| Formula | Case | Method | Remark | ΔE_elec of reaction [eV] | Gibbs free energy of reaction at 200 °C and 1 bar partial pressure of each gas [eV] | Gibbs free energy of reaction at 300 °C and 1 bar partial pressure of each gas [eV] | Gibbs free energy of reaction at 400 °C and 1 bar partial pressure of each gas [eV] |
|---|---|---|---|---|---|---|---|
| the reaction Mo(CH2CHCH2)4(g) + 6 HCHO(g) → Mo(s) + 6 C2H2(g) + 6 CO(g) + 10 H2(g) | - | rev-vdW-DF2 | this method missed its lab check, putting depositions too far uphill | 16.08 | 3.48 | 1.34 | -0.81 |
| reaction Ru(CH3)Cp(CO)2(g) + CH3CH2OH(g) → Ru(s) + CpH(g) + CH3CHO(g) + 2 CO(g) + CH4(g) | - | optB88-vdW//rev-vdW-DF2 | this method missed its lab check, putting depositions too far uphill | 1.77 | -0.57 | -1.00 | -1.42 |
| reaction Rh(acac)3(g) + 24 H2O(g) → Rh(s) + 15 CO2(g) + 69/2 H2(g) | acac: acetylacetonate | RPBE//rev-vdW-DF2 | this method missed its lab check, putting depositions too far uphill | 10.63 | -8.85 | -11.59 | -14.42 |
| reaction Ir(C2H4)2(acac)(g) + 47/2 H2O2(g) → Ir(s) + 9 CO2(g) + 31 H2O(g) | acac: acetylacetonate | RPBE//rev-vdW-DF2 | this method missed its lab check, putting depositions too far uphill | -75.56 | -86.08 | -88.16 | -90.18 |